Computed values

At the r2SCAN level, the (10-10) surface of Ta12Ni11B10 (space group P-6m2, hexagonal) (NSP calculation) shows a surface formation energy of 2.49 J/m2.
At the r2SCAN level, the (401) surface of Bi2GeO5 (space group Cmc2_1, orthorhombic) (remark: may be polar) shows a surface formation energy of 0.89 J/m2.
According to PBEsol, the (311) surface of ErIr2Pt (space group P4/mmm, tetragonal) has a surface formation energy of 2.11 J/m2.
At the r2SCAN level, the (10-12) surface of Lu2AgGa3 (space group P3m1, trigonal) shows a surface formation energy of 1.23 J/m2.
At the r2SCAN level, the (110) surface of NbW9 (space group P4/mmm, tetragonal) shows a surface formation energy of 3.43 J/m2.
At the r2SCAN level, the (102) surface of Ta4Ga2N (space group P4/mmm) shows a surface formation energy of 1.88 J/m2.
According to r2SCAN, the (010) surface of NbV2W7 (space group P2/m, monoclinic) has a surface formation energy of 3.27 J/m2.
According to r2SCAN, the (001) surface of Er2Ta3Ir15 (space group P4/mmm) has a surface formation energy of 2.58 J/m2.
According to r2SCAN, the (310) surface of Ti3MoN (space group Pm-3m, cubic) has a surface formation energy of 2.35 J/m2.
According to r2SCAN, the (11-21) surface of YMgPt (space group P-62m, hexagonal) has a surface formation energy of 1.14 J/m2.
At the r2SCAN level, the (10-10) surface of YMgIr (space group P-62m) shows a surface formation energy of 1.31 J/m2.
According to r2SCAN, the (010) surface of HoCoNi2Be2 (space group Cmmm, orthorhombic) has a surface formation energy of 2.22 J/m2.